Mg2ZrNi (P4mm)
functional: r²SCAN
Zr 4d orbital occupancy per atom: 3.4
centroid of the occupied Zr 4d PDOS (E_F = 0): -1.96 eV
Ni 3d orbital occupancy per atom: 8.9
centroid of the occupied Ni 3d PDOS (E_F = 0): -2.10 eV